Relaxed structures from a DFT study of interstitial O at the Si core of the basal 30° Shockley partial in SiC (P63mc)

They can include metastable forms and reference structures, such as a clean host or a free molecule. Learned potentials proposed many of the starting structures, and made any amorphous part.

The defect in the dipole's cell (C448OSi448, charge +2), relaxed in r2SCAN:
897
Lattice="19.1785 -20.1684 -0.681 18.2296 20.1684 0.7312 0 0 12.3107" pbc="T T T"
Si 11.868 0.264 0.047
C 24.39 -2.781 0.149
Si 20.809 -2.198 0.135
C 15.397 -0.33 0.088
C 17.267 -17.958 0.184
Si 20.836 -17.332 0.193
C 20.886 -15.442 0.247
C 20.898 -5.351 0.245
Si 19.103 -4.729 0.23
C 19.051 -2.833 0.16
Si 15.49 -2.219 0.193
C 15.55 -15.435 0.278
Si 19.115 -14.808 0.256
C 19.14 -12.913 0.288
C 24.502 -12.926 0.315
Si 15.587 -12.285 0.321
Si 20.927 -12.29 0.291
C 15.592 -10.404 0.323
C 20.933 -10.397 0.303
Si 17.37 -9.771 0.301
Si 22.714 -9.764 0.327
C 17.363 -7.879 0.284
C 22.707 -7.859 0.323
Si 15.582 -7.26 0.298
Si 20.918 -7.245 0.286
C 15.563 -5.375 0.271
Si 13.781 -4.755 0.311
Si 24.477 -4.686 0.28
C 13.743 -2.863 0.276
Si 10.25 -2.318 0.337
C 13.804 -12.903 0.359
C 10.258 -10.391 0.424
C 26.29 -10.404 0.39
Si 12.038 -9.772 0.373
C 12.034 -7.892 0.354
Si 10.254 -7.283 0.416
Si 26.292 -7.206 0.407
C 10.25 -5.413 0.42
C 26.295 -5.26 0.386
Si 28.072 -9.773 0.456
C 28.071 -7.854 0.487
Si 8.48 -4.783 0.495
C 8.487 -2.906 0.535
C 31.676 -5.353 0.603
Si 29.899 -4.712 0.558
C 29.92 -2.806 0.631
Si 4.999 -2.221 0.65
Si 8.666 0.247 0.592
C 3.22 -2.844 0.665
Si 31.751 -2.201 0.692
C 5.072 -0.327 0.748
C 31.87 -0.301 0.822
Si 3.324 0.312 0.776
Si 35.421 0.321 0.828
Si 30.139 0.341 0.889
C 3.424 2.203 0.872
Si 7.05 2.786 0.938
C 8.847 2.114 0.99
C 30.196 2.238 1.012
Si 33.744 2.848 0.951
C 7.089 4.684 0.997
Si 5.304 5.337 0.965
Si 7.113 7.857 1.044
O 27.146 -1.954 1.081
Si 28.48 2.977 1.133
Si 10.698 5.294 1.123
Si 32.021 5.38 1.061
C 10.691 7.209 1.126
C 28.487 4.826 1.157
Si 26.707 5.43 1.235
C 26.707 7.3 1.228
Si 12.474 7.848 1.207
Si 28.486 7.91 1.168
C 12.467 9.749 1.217
Si 24.926 10.404 1.226
C 24.929 12.282 1.222
C 25 2.257 1.315
C 12.497 4.682 1.259
C 23.181 4.756 1.32
Si 16.075 5.349 1.328
Si 21.399 5.379 1.342
C 16.053 7.245 1.284
C 21.384 7.267 1.309
Si 17.826 7.877 1.305
Si 23.151 7.904 1.283
C 17.819 9.766 1.293
C 23.15 9.779 1.265
Si 14.251 10.386 1.264
Si 19.596 10.401 1.293
C 14.257 12.289 1.284
C 19.605 12.294 1.3
Si 12.478 12.915 1.254
Si 17.83 12.915 1.309
Si 23.159 12.911 1.269
C 17.854 14.805 1.34
C 23.175 14.793 1.3
Si 16.085 15.435 1.34
Si 21.412 15.432 1.337
Si 25.068 0.361 1.429
C 14.341 2.189 1.423
C 19.707 2.217 1.429
Si 12.523 2.784 1.354
Si 17.914 2.839 1.428
Si 23.218 2.874 1.371
C 17.865 4.726 1.359
C 16.132 17.333 1.397
Si 17.925 17.963 1.415
C 23.347 -0.291 1.531
Si 19.805 0.324 1.539
C 17.998 19.859 1.489
C 18.063 -0.321 1.578
Si 14.451 0.298 1.601
C 19.929 -17.96 1.717
Si 18.169 -17.328 1.733
C 16.395 -2.846 1.732
C 21.74 -2.818 1.695
Si 18.148 -2.21 1.687
Si 23.507 -2.174 1.69
C 12.664 -0.352 1.694
C 18.214 -15.44 1.789
Si 16.449 -14.804 1.817
Si 21.793 -14.815 1.796
C 21.819 -12.916 1.828
Si 18.253 -12.289 1.832
C 18.26 -10.401 1.839
Si 20.039 -9.768 1.839
C 14.695 -7.881 1.846
C 20.031 -7.871 1.826
Si 18.247 -7.253 1.817
C 18.227 -5.364 1.781
C 23.589 -5.325 1.821
Si 16.44 -4.739 1.792
Si 21.784 -4.717 1.777
Si 12.828 -2.234 1.807
C 16.47 -12.913 1.85
Si 12.925 -12.271 1.909
Si 23.607 -12.296 1.852
C 12.928 -10.398 1.903
C 23.611 -10.395 1.871
Si 14.703 -9.77 1.864
Si 25.395 -9.764 1.918
C 25.392 -7.846 1.93
Si 12.914 -7.265 1.882
Si 23.6 -7.231 1.864
C 12.895 -5.38 1.866
Si 11.114 -4.757 1.943
Si 9.365 -9.772 1.972
C 9.363 -7.899 1.96
Si 7.59 -7.274 2.021
Si 28.987 -7.254 2.047
C 7.598 -5.4 2.044
Si 27.238 -4.723 1.971
C 11.068 -2.832 1.95
C 29.012 -5.36 2.075
Si 5.839 -4.748 2.105
Si 7.665 -2.258 2.117
Si 32.592 -4.733 2.164
C 5.876 -2.856 2.163
C 27.417 -2.829 2.176
C 32.639 -2.83 2.231
Si 2.349 -2.208 2.215
C 7.825 -0.367 2.195
Si 29.189 -2.202 2.273
Si 34.442 -2.206 2.264
C 2.416 -0.314 2.292
Si 0.666 0.319 2.313
Si 6.025 0.287 2.277
Si 27.637 0.521 2.333
C 29.284 -0.309 2.439
C 34.524 -0.309 2.357
Si 32.776 0.328 2.384
C 6.124 2.174 2.444
Si 4.344 2.819 2.429
C 32.847 2.217 2.484
Si 31.105 2.868 2.546
C 4.394 4.713 2.487
Si 9.78 2.725 2.62
C 9.791 4.644 2.626
C 31.125 4.75 2.605
Si 8.001 5.306 2.56
C 8.008 7.219 2.587
C 27.625 2.35 2.698
Si 29.374 5.425 2.683
C 29.376 7.295 2.699
Si 9.794 7.844 2.655
C 9.79 9.751 2.684
Si 25.858 2.927 2.815
C 25.83 4.791 2.793
Si 13.394 5.327 2.8
Si 24.052 5.404 2.841
C 13.376 7.228 2.762
C 24.044 7.283 2.819
Si 15.154 7.863 2.812
Si 20.491 7.888 2.846
Si 25.816 7.91 2.774
C 15.146 9.756 2.808
C 20.486 9.772 2.83
C 25.816 9.778 2.757
Si 11.577 10.379 2.75
Si 16.927 10.393 2.83
Si 22.261 10.406 2.809
C 11.584 12.283 2.779
C 16.935 12.29 2.843
C 22.269 12.292 2.811
Si 15.159 12.909 2.833
Si 20.497 12.916 2.839
C 11.606 2.134 2.896
C 22.361 2.232 2.931
C 15.191 4.712 2.868
C 20.528 4.737 2.893
Si 18.742 5.363 2.89
C 18.721 7.256 2.85
C 15.185 14.804 2.865
C 20.518 14.802 2.87
Si 18.752 15.435 2.888
C 18.795 17.33 2.945
C 26.074 -0.275 3.024
C 17.038 2.206 2.975
Si 15.236 2.824 2.95
Si 20.572 2.852 2.953
C 15.405 -0.334 3.132
C 20.713 -0.31 3.101
Si 17.148 0.312 3.09
Si 22.453 0.342 3.052
C 19.056 -2.832 3.239
Si 20.818 -2.2 3.214
C 17.269 -17.958 3.264
Si 20.837 -17.333 3.268
C 20.887 -15.443 3.324
Si 19.115 -14.809 3.333
C 15.564 -5.376 3.345
C 20.9 -5.352 3.322
Si 19.105 -4.729 3.308
C 13.743 -2.867 3.332
C 24.47 -2.796 3.266
Si 15.491 -2.222 3.258
Si 11.791 0.254 3.295
C 15.552 -15.436 3.356
C 13.805 -12.904 3.437
C 19.14 -12.914 3.366
C 24.499 -12.925 3.392
Si 15.587 -12.286 3.397
Si 20.927 -12.29 3.368
C 15.592 -10.404 3.397
C 20.933 -10.398 3.38
Si 12.037 -9.772 3.449
Si 17.37 -9.772 3.378
Si 22.715 -9.766 3.403
C 12.034 -7.893 3.432
C 17.362 -7.879 3.36
C 22.708 -7.86 3.398
Si 15.583 -7.261 3.375
Si 20.919 -7.246 3.363
Si 13.783 -4.758 3.383
Si 24.489 -4.705 3.363
Si 26.257 -2.152 3.423
C 10.257 -10.391 3.503
C 26.289 -10.407 3.467
Si 28.074 -9.782 3.536
Si 10.253 -7.285 3.484
Si 26.289 -7.238 3.489
C 10.248 -5.416 3.491
C 26.291 -5.331 3.471
C 28.074 -7.869 3.565
Si 8.477 -4.789 3.584
Si 29.93 -4.736 3.65
C 8.474 -2.917 3.646
Si 10.229 -2.316 3.597
C 31.696 -5.368 3.686
C 3.22 -2.844 3.737
Si 5 -2.221 3.719
C 30.038 -2.836 3.773
Si 31.81 -2.203 3.805
C 5.081 -0.327 3.791
Si 3.328 0.312 3.833
Si 8.593 0.262 3.841
C 31.886 -0.3 3.921
Si 35.426 0.32 3.912
C 3.426 2.201 3.947
Si 30.157 0.359 3.951
Si 7.036 2.801 4.023
Si 33.747 2.848 4.029
Si 5.3 5.341 4.043
C 8.812 2.138 4.086
C 30.221 2.239 4.095
C 7.081 4.694 4.076
Si 32.023 5.379 4.137
Si 7.111 7.854 4.12
C 10.217 -0.507 4.159
Si 28.505 2.942 4.194
C 28.486 4.799 4.239
Si 10.699 5.293 4.198
C 10.691 7.208 4.203
Si 28.487 7.909 4.247
C 12.503 4.686 4.33
Si 26.711 5.422 4.311
C 26.71 7.294 4.306
Si 12.474 7.846 4.286
C 12.469 9.746 4.299
C 23.15 9.778 4.342
Si 14.254 10.382 4.342
Si 24.926 10.404 4.303
C 24.93 12.283 4.298
Si 12.487 12.904 4.332
Si 23.159 12.912 4.344
C 25.005 2.267 4.387
Si 12.535 2.794 4.425
Si 23.216 2.877 4.445
C 17.864 4.725 4.436
C 23.184 4.756 4.397
Si 16.073 5.348 4.406
Si 21.4 5.379 4.418
C 16.052 7.244 4.363
C 21.385 7.267 4.386
Si 17.826 7.876 4.382
Si 23.152 7.902 4.359
C 17.819 9.765 4.371
Si 19.597 10.4 4.37
C 14.263 12.283 4.364
C 19.605 12.293 4.378
Si 17.831 12.913 4.388
C 17.856 14.804 4.419
C 23.175 14.793 4.373
Si 16.088 15.434 4.42
Si 21.412 15.432 4.412
Si 25.115 0.392 4.497
C 14.357 2.19 4.494
C 19.704 2.216 4.505
Si 17.91 2.837 4.505
C 16.136 17.332 4.48
Si 17.928 17.962 4.495
C 23.393 -0.293 4.612
Si 19.797 0.323 4.616
C 18.001 19.858 4.573
C 18.045 -0.319 4.656
Si 14.534 0.297 4.662
C 19.933 -17.961 4.795
Si 18.171 -17.329 4.812
C 16.385 -2.842 4.81
C 21.744 -2.819 4.771
Si 18.142 -2.209 4.763
Si 23.513 -2.188 4.765
C 12.847 -0.367 4.75
C 18.215 -15.44 4.867
Si 16.45 -14.803 4.896
Si 21.79 -14.812 4.874
C 16.47 -12.912 4.928
C 21.816 -12.915 4.906
Si 18.253 -12.289 4.91
Si 23.605 -12.298 4.93
C 18.259 -10.402 4.916
C 23.609 -10.4 4.95
Si 14.708 -9.776 4.942
Si 20.039 -9.769 4.916
C 14.705 -7.895 4.923
C 20.03 -7.871 4.903
Si 18.246 -7.253 4.894
Si 23.599 -7.239 4.943
C 12.928 -5.419 4.943
C 18.223 -5.363 4.857
C 23.588 -5.337 4.899
Si 16.435 -4.738 4.87
Si 21.786 -4.721 4.853
Si 12.872 -2.261 4.88
Si 12.925 -12.273 4.986
C 12.928 -10.399 4.981
Si 9.366 -9.767 5.05
Si 25.393 -9.773 4.999
C 9.366 -7.891 5.038
C 25.387 -7.862 5.01
Si 12.93 -7.285 4.959
Si 11.154 -4.837 5.017
Si 27.198 -4.694 5.015
C 11.167 -3.009 5.019
C 27.22 -2.758 4.981
Si 7.589 -7.275 5.1
Si 28.972 -7.246 5.122
C 7.591 -5.405 5.124
C 28.984 -5.334 5.146
Si 5.829 -4.754 5.183
Si 32.601 -4.734 5.248
C 5.843 -2.869 5.242
Si 7.602 -2.251 5.198
Si 29.053 -2.197 5.238
C 32.669 -2.834 5.33
Si 2.357 -2.209 5.293
C 7.614 -0.358 5.295
Si 34.456 -2.206 5.355
C 2.437 -0.313 5.369
C 29.185 -0.283 5.443
C 34.527 -0.308 5.442
Si 0.677 0.317 5.392
Si 5.928 0.303 5.368
Si 32.782 0.333 5.465
C 6.1 2.188 5.525
Si 4.333 2.831 5.509
C 32.852 2.219 5.567
Si 31.115 2.873 5.625
C 4.387 4.72 5.565
Si 8.002 5.307 5.637
Si 27.621 0.537 5.742
Si 9.799 2.738 5.687
C 9.797 4.651 5.704
C 31.127 4.751 5.684
C 8.008 7.219 5.665
Si 9.794 7.841 5.734
C 27.602 2.332 5.767
Si 29.374 5.418 5.758
C 13.375 7.226 5.842
C 29.375 7.289 5.776
Si 25.817 7.911 5.85
C 9.79 9.748 5.764
C 25.817 9.78 5.833
Si 11.573 10.382 5.828
C 10.244 -0.516 5.899
Si 25.827 2.938 5.898
C 15.189 4.712 5.948
C 25.828 4.793 5.872
Si 13.392 5.323 5.882
Si 24.047 5.407 5.919
C 18.721 7.256 5.928
C 24.044 7.285 5.897
Si 15.153 7.862 5.891
Si 20.491 7.889 5.923
C 15.146 9.756 5.888
C 20.487 9.772 5.907
Si 16.927 10.392 5.908
Si 22.262 10.407 5.886
C 11.576 12.292 5.856
C 16.936 12.288 5.922
C 22.27 12.293 5.888
Si 15.16 12.908 5.912
Si 20.497 12.917 5.917
C 15.189 14.802 5.946
C 20.52 14.803 5.948
C 11.637 2.153 5.956
C 22.36 2.233 6.003
Si 15.232 2.823 6.03
Si 20.57 2.853 6.027
C 20.528 4.738 5.969
Si 18.741 5.364 5.966
Si 18.754 15.436 5.967
C 18.799 17.331 6.025
C 26.063 -0.266 6.143
Si 22.458 0.344 6.12
C 17.034 2.206 6.056
C 15.394 -0.33 6.241
C 20.715 -0.309 6.168
Si 11.867 0.264 6.202
Si 17.14 0.312 6.184
C 17.27 -17.957 6.344
Si 20.836 -17.333 6.349
C 19.053 -2.832 6.312
C 24.45 -2.794 6.345
Si 15.489 -2.219 6.347
Si 20.814 -2.199 6.285
C 15.552 -15.435 6.435
C 20.886 -15.443 6.403
Si 19.115 -14.808 6.412
C 19.14 -12.914 6.444
Si 20.926 -12.291 6.446
C 17.362 -7.879 6.439
Si 20.917 -7.247 6.44
C 15.563 -5.376 6.425
C 20.898 -5.352 6.397
Si 19.103 -4.729 6.383
Si 24.476 -4.707 6.439
C 13.742 -2.863 6.43
Si 26.236 -2.173 6.407
C 13.806 -12.904 6.514
C 24.501 -12.929 6.471
Si 15.588 -12.286 6.476
C 15.592 -10.404 6.478
C 20.931 -10.399 6.458
C 26.289 -10.41 6.546
Si 12.037 -9.772 6.528
Si 17.37 -9.771 6.456
Si 22.713 -9.768 6.481
C 12.034 -7.893 6.51
C 22.705 -7.863 6.476
Si 15.582 -7.261 6.453
C 26.279 -5.32 6.532
Si 13.781 -4.755 6.465
Si 10.249 -2.318 6.492
C 10.257 -10.391 6.579
Si 28.072 -9.78 6.613
C 28.068 -7.864 6.642
Si 10.254 -7.283 6.571
Si 26.283 -7.234 6.559
C 10.25 -5.413 6.576
Si 8.479 -4.783 6.65
Si 29.901 -4.714 6.713
C 8.487 -2.906 6.69
Si 8.666 0.247 6.747
C 31.677 -5.352 6.76
C 3.22 -2.844 6.822
C 29.942 -2.801 6.783
Si 4.999 -2.221 6.806
Si 31.762 -2.202 6.855
C 5.072 -0.327 6.904
Si 3.325 0.312 6.932
C 31.847 -0.299 6.981
Si 35.425 0.322 6.991
Si 30.13 0.374 7.032
C 3.424 2.202 7.028
C 8.847 2.114 7.145
Si 7.05 2.786 7.094
Si 33.748 2.849 7.11
Si 5.303 5.335 7.12
C 30.207 2.245 7.168
C 7.09 4.684 7.152
Si 32.024 5.38 7.217
Si 7.112 7.853 7.199
Si 28.499 2.948 7.293
C 28.477 4.796 7.312
Si 10.697 5.293 7.279
C 10.691 7.208 7.283
Si 28.487 7.911 7.322
C 12.497 4.682 7.415
Si 26.705 5.43 7.39
C 16.052 7.245 7.441
C 26.709 7.298 7.383
Si 12.473 7.848 7.365
Si 23.15 7.904 7.437
C 12.467 9.75 7.376
C 17.819 9.766 7.449
C 23.15 9.779 7.419
Si 14.251 10.385 7.42
Si 19.597 10.401 7.448
Si 24.926 10.404 7.38
C 14.256 12.289 7.441
C 24.93 12.282 7.377
Si 12.477 12.914 7.409
Si 23.159 12.911 7.424
C 24.991 2.275 7.466
Si 12.522 2.784 7.51
Si 23.202 2.883 7.523
C 17.864 4.727 7.513
C 23.179 4.761 7.474
Si 16.074 5.35 7.483
Si 21.395 5.382 7.496
C 21.383 7.269 7.464
Si 17.826 7.878 7.46
C 19.606 12.293 7.455
Si 17.831 12.914 7.466
C 17.857 14.804 7.498
C 23.175 14.792 7.456
Si 16.089 15.435 7.5
Si 21.412 15.432 7.493
Si 25.079 0.403 7.606
C 14.341 2.189 7.578
C 19.702 2.218 7.579
Si 17.91 2.84 7.58
C 16.142 17.332 7.565
Si 17.931 17.963 7.577
C 18.055 -0.321 7.726
C 23.367 -0.288 7.684
Si 19.795 0.324 7.685
C 18.001 19.859 7.65
C 21.728 -2.818 7.845
Si 18.143 -2.21 7.837
Si 23.491 -2.184 7.836
C 12.663 -0.352 7.849
Si 14.45 0.298 7.755
C 19.93 -17.959 7.874
Si 18.17 -17.327 7.891
C 18.215 -15.439 7.945
C 18.226 -5.365 7.934
Si 16.439 -4.74 7.946
Si 21.778 -4.72 7.93
C 16.391 -2.847 7.885
Si 16.45 -14.803 7.974
Si 21.793 -14.816 7.951
C 16.47 -12.913 8.006
C 21.818 -12.917 7.983
Si 18.253 -12.289 7.987
Si 23.606 -12.297 8.007
C 18.26 -10.401 7.994
C 23.608 -10.399 8.027
Si 14.703 -9.77 8.02
Si 20.039 -9.769 7.994
C 14.695 -7.881 8.001
C 20.031 -7.872 7.981
Si 12.914 -7.265 8.037
Si 18.247 -7.253 7.971
Si 23.595 -7.239 8.019
C 12.895 -5.38 8.021
C 23.579 -5.337 7.975
C 27.194 -2.745 7.969
Si 12.827 -2.234 7.962
Si 12.925 -12.273 8.063
C 12.927 -10.399 8.058
Si 9.364 -9.77 8.127
Si 25.392 -9.77 8.075
C 9.363 -7.898 8.115
C 25.385 -7.857 8.085
Si 11.114 -4.757 8.098
Si 27.184 -4.686 8.073
C 11.067 -2.832 8.105
Si 7.59 -7.273 8.176
Si 28.967 -7.235 8.198
C 7.599 -5.4 8.2
C 28.973 -5.32 8.218
Si 5.84 -4.748 8.26
Si 32.585 -4.727 8.323
C 5.876 -2.856 8.319
Si 7.666 -2.259 8.272
Si 29.017 -2.188 8.299
C 32.629 -2.824 8.392
Si 2.351 -2.208 8.372
Si 34.435 -2.204 8.425
C 7.826 -0.367 8.35
C 2.418 -0.313 8.448
Si 6.025 0.287 8.432
C 29.143 -0.272 8.514
C 34.508 -0.306 8.514
Si 0.668 0.319 8.47
Si 32.757 0.334 8.543
C 6.125 2.174 8.6
C 32.842 2.219 8.642
Si 4.344 2.819 8.585
C 4.394 4.713 8.643
Si 31.104 2.874 8.713
Si 8.001 5.306 8.716
C 8.008 7.22 8.744
Si 9.78 2.725 8.775
C 9.791 4.644 8.782
C 31.123 4.752 8.76
Si 29.37 5.42 8.839
C 29.373 7.29 8.85
Si 9.793 7.844 8.812
C 9.788 9.752 8.841
Si 27.59 0.55 8.892
C 27.585 2.344 8.854
C 25.823 4.808 8.947
C 13.376 7.229 8.918
Si 25.815 7.912 8.929
C 25.816 9.78 8.911
Si 11.571 10.387 8.906
C 11.57 12.299 8.933
Si 25.813 2.958 8.978
C 15.191 4.713 9.023
C 20.523 4.742 9.047
Si 13.394 5.327 8.956
Si 18.738 5.365 9.044
Si 24.041 5.414 8.998
C 18.72 7.257 9.006
C 24.041 7.29 8.974
Si 15.154 7.865 8.968
Si 20.489 7.891 9
C 15.145 9.759 8.965
C 20.486 9.774 8.985
Si 16.926 10.394 8.986
Si 22.261 10.407 8.964
C 16.933 12.292 8.999
C 22.269 12.292 8.966
Si 15.155 12.913 8.989
Si 20.497 12.916 8.995
C 15.179 14.808 9.022
C 20.519 14.802 9.026
Si 18.753 15.435 9.045
C 11.607 2.134 9.052
C 17.037 2.206 9.13
C 22.345 2.24 9.078
Si 15.236 2.824 9.105
Si 20.561 2.857 9.104
C 18.798 17.33 9.104
C 20.689 -0.31 9.238
C 26.013 -0.252 9.184
Si 17.146 0.311 9.242
Si 22.42 0.349 9.191
C 15.403 -0.335 9.286
C 17.267 -17.957 9.419
Si 20.838 -17.333 9.424
C 19.042 -2.834 9.39
C 24.424 -2.789 9.405
Si 15.49 -2.223 9.412
Si 20.796 -2.198 9.359
Si 26.205 -2.16 9.396
C 15.55 -15.434 9.511
C 20.887 -15.442 9.48
Si 19.116 -14.808 9.489
C 19.141 -12.913 9.521
C 24.499 -12.924 9.548
Si 20.927 -12.29 9.523
C 20.932 -10.398 9.536
Si 17.37 -9.771 9.533
C 17.363 -7.879 9.516
Si 15.583 -7.261 9.53
Si 20.917 -7.247 9.519
C 15.564 -5.376 9.5
C 20.896 -5.353 9.476
Si 13.782 -4.758 9.538
Si 19.1 -4.73 9.462
Si 24.467 -4.703 9.512
C 13.743 -2.867 9.487
Si 11.791 0.254 9.451
C 13.805 -12.904 9.591
Si 15.587 -12.285 9.552
C 15.592 -10.404 9.553
C 26.288 -10.404 9.624
Si 12.038 -9.772 9.604
Si 22.714 -9.766 9.56
C 12.034 -7.893 9.587
C 22.706 -7.861 9.556
Si 10.254 -7.284 9.639
Si 26.282 -7.225 9.632
C 10.249 -5.416 9.646
C 26.271 -5.312 9.6
C 10.257 -10.39 9.657
Si 28.072 -9.774 9.69
C 28.066 -7.856 9.718
Si 8.477 -4.789 9.739
C 31.667 -5.346 9.836
Si 29.889 -4.698 9.79
C 8.475 -2.917 9.801
Si 10.229 -2.316 9.753
C 3.222 -2.844 9.893
C 29.911 -2.784 9.859
Si 5.001 -2.221 9.875
Si 31.735 -2.195 9.931
C 5.082 -0.326 9.947
Si 3.33 0.312 9.989
Si 8.593 0.262 9.996
C 31.824 -0.293 10.059
Si 35.42 0.322 10.064
C 3.427 2.202 10.103
Si 30.093 0.378 10.151
C 8.812 2.138 10.241
C 30.192 2.252 10.247
Si 7.036 2.801 10.179
Si 33.744 2.849 10.187
C 7.082 4.694 10.232
Si 5.3 5.342 10.198
C 10.218 -0.507 10.315
Si 32.021 5.38 10.295
Si 7.112 7.857 10.277
Si 28.476 2.956 10.394
C 28.477 4.808 10.388
Si 10.699 5.294 10.353
C 10.691 7.21 10.359
Si 12.473 7.849 10.441
Si 28.486 7.912 10.4
C 24.968 2.308 10.524
C 12.503 4.687 10.486
Si 26.703 5.432 10.472
C 16.052 7.245 10.518
C 21.38 7.273 10.541
C 26.707 7.301 10.462
Si 17.825 7.878 10.538
Si 23.149 7.906 10.516
C 12.465 9.753 10.453
C 17.818 9.766 10.526
C 23.149 9.781 10.497
Si 14.249 10.388 10.498
Si 19.596 10.402 10.526
Si 24.926 10.405 10.458
C 14.252 12.292 10.518
C 19.604 12.294 10.533
C 24.93 12.283 10.453
Si 12.472 12.921 10.487
Si 17.829 12.915 10.543
Si 23.16 12.912 10.5
C 23.176 14.793 10.529
Si 25.015 0.446 10.632
Si 12.536 2.794 10.581
Si 23.193 2.897 10.596
C 17.863 4.726 10.592
C 23.17 4.772 10.551
Si 16.072 5.348 10.562
Si 21.391 5.387 10.574
C 17.854 14.805 10.574
Si 16.084 15.436 10.575
Si 21.413 15.432 10.568
C 16.131 17.333 10.635
C 23.318 -0.278 10.728
C 14.358 2.19 10.65
C 19.702 2.218 10.661
Si 17.909 2.838 10.66
Si 17.925 17.963 10.651
C 17.997 19.859 10.726
C 18.041 -0.32 10.81
Si 14.536 0.297 10.818
Si 19.789 0.324 10.768
C 19.932 -17.96 10.95
C 21.707 -2.82 10.915
C 27.151 -2.732 10.943
Si 18.139 -2.209 10.919
Si 23.449 -2.169 10.886
C 12.848 -0.367 10.906
Si 18.17 -17.329 10.967
C 18.214 -15.44 11.022
Si 21.791 -14.811 11.03
Si 18.245 -7.253 11.05
C 18.223 -5.363 11.014
Si 16.435 -4.738 11.026
Si 21.777 -4.72 11.008
C 16.383 -2.843 10.966
Si 12.873 -2.261 11.036
Si 16.449 -14.803 11.051
C 16.47 -12.912 11.084
C 21.817 -12.913 11.061
Si 12.925 -12.27 11.141
Si 18.253 -12.288 11.065
Si 23.607 -12.295 11.086
C 12.928 -10.397 11.136
C 18.259 -10.401 11.072
C 23.611 -10.394 11.106
Si 14.708 -9.775 11.097
Si 20.039 -9.768 11.072
C 14.706 -7.894 11.078
C 20.03 -7.87 11.059
Si 12.931 -7.285 11.115
Si 23.597 -7.232 11.099
C 12.929 -5.419 11.099
C 23.583 -5.331 11.056
Si 27.173 -4.654 11.136
Si 9.366 -9.767 11.206
Si 25.395 -9.762 11.155
C 9.366 -7.89 11.194
C 25.391 -7.841 11.168
Si 11.154 -4.837 11.172
C 11.168 -3.008 11.175
Si 7.589 -7.275 11.255
Si 28.964 -7.226 11.274
C 7.591 -5.405 11.28
C 28.965 -5.307 11.294
Si 5.83 -4.755 11.338
Si 32.584 -4.728 11.396
C 5.844 -2.869 11.398
Si 7.603 -2.251 11.354
Si 2.357 -2.208 11.448
Si 28.976 -2.151 11.401
C 32.626 -2.827 11.459
Si 34.432 -2.204 11.497
C 7.614 -0.358 11.451
C 2.436 -0.313 11.523
Si 0.675 0.318 11.545
Si 5.929 0.303 11.523
C 29.13 -0.255 11.634
C 34.512 -0.307 11.584
Si 32.764 0.333 11.614
C 6.1 2.188 11.68
C 32.841 2.22 11.717
Si 4.334 2.831 11.664
C 4.388 4.721 11.721
Si 9.799 2.738 11.843
Si 31.099 2.871 11.789
C 31.122 4.752 11.838
Si 8.003 5.308 11.793
C 8.009 7.221 11.821
C 27.581 2.383 11.922
C 9.797 4.651 11.859
Si 29.372 5.427 11.914
C 29.375 7.296 11.927
Si 9.794 7.845 11.889
C 9.788 9.754 11.918
Si 25.824 2.946 12.049
C 25.816 4.806 12.028
Si 13.392 5.324 12.037
C 13.375 7.227 11.996
Si 15.153 7.864 12.045
Si 25.814 7.914 12.007
C 15.145 9.758 12.041
C 25.816 9.782 11.989
Si 11.57 10.389 11.983
Si 22.262 10.408 12.042
C 11.568 12.303 12.011
C 22.27 12.294 12.043
C 10.244 -0.516 12.055
C 25.872 -0.176 12.111
C 11.638 2.153 12.111
C 15.189 4.712 12.104
C 20.525 4.74 12.125
Si 18.74 5.364 12.123
Si 24.042 5.414 12.076
C 18.721 7.257 12.083
C 24.04 7.291 12.052
Si 20.49 7.891 12.079
C 20.486 9.774 12.063
Si 16.926 10.394 12.063
C 16.933 12.291 12.076
Si 15.155 12.913 12.066
Si 20.497 12.917 12.072
C 15.178 14.808 12.097
C 20.519 14.803 12.103
Si 18.753 15.436 12.122
Si 26.04 -2.003 12.203
C 17.036 2.206 12.213
C 22.357 2.238 12.162
Si 15.233 2.822 12.186
Si 20.569 2.854 12.185
C 18.799 17.331 12.178
C 20.702 -0.309 12.324
Si 17.144 0.312 12.343
Si 22.438 0.346 12.272
Si 27.557 0.565 12.272
